First-principles data

barium thorium oxide (Pnma), wavelength: 193, thickness: 2000, diameter: 80, bias: 5, gap: HSE06, bands: semilocal by AMSET (on r²SCAN's bands) → photodiode electron mobility μn 41.1 cm²/Vs, mobility μp of holes in the photodiode material 14.7 cm²/Vs